hexagonal lanthanum oxide (space group P-3m1, #164), complex formed by a germanium-on-lanthanum substitution and a nitrogen-on-oxygen substitution
functional: PBE0
E$_{bind}$ ((Ge$_{La}$–N$_{O}$)[0] formed from Ge$_{La}$[+] + N$_{O}$[-], positive = bound): 1.05 eV

Ba3MgNb2O9 (space group P-3m1), La on Ba's site, site 1a at 0 0 0
functional: r2SCAN with HSE06 band edges
remark: further charges may be stable
number of unpaired electrons (q = +1): 0.00
number of unpaired electrons (q = 0): 1

(20-21)-oriented MnPdSi surface (space group P-62m, #189), MnSi termination above MnPd$_{2}$Si and, on the other side, Pd termination above MnSi
functional: DFT-r2SCAN
average surface energy of the two slab faces: 1.51 J m-2
half the trace of the mean surface stress tensor (tensile positive): 1.7 N/m

(0001)-oriented BaFe$_{2}$Al$_{9}$ surface (space group P6/mmm, #191), half a layer of Al termination above BaFe$_{2}$Al$_{3}$
functional: DFT-r2SCAN
direction-averaged surface stress (tensile positive): 0.7 N/m

(001)-oriented zinc diarsenide surface (space group P2$_{1}$/c, #14), 2 As termination above ZnAs
functional: DFT-r2SCAN
surface energy: 0.66 J m-2

(101)-oriented alpha-yttrium fluorosulfide surface (space group P4/nmm, #129), S termination above F, from the bulk band edges
functional: DFT-r2SCAN
valence band maximum below the vacuum level: 6.46 eV

tantalum pentoxide (space group Pbam, #55), neutral oxygen monovacancy, 2a site (0, 0, 0), O-rich conditions
functional: DFT-r2SCAN
remark: Another defect let the crystal relax to a form that is 4 meV per atom lower, so the crystal is unstable at 0 K, and these numbers are for the undistorted form
E$_{f}$: 6.42 eV

hexagonal boron nitride, complex formed by a boron antisite on the nitrogen site and a nitrogen monovacancy
functional: DFT-HSE06
net spin magnetic moment m$_{s}$ at defect charge +1: 0 μ_B
net spin magnetic moment m$_{s}$ at defect charge 0: 1 μ_B